NaNi$_2$AtO$_6$ (R3) by r2SCAN+U → E$_f$ -0.93 eV/atom
BaMg$_2$NiGa (P4/mmm) by r2SCAN meta-GGA → E$_f$ -0.22 eV/atom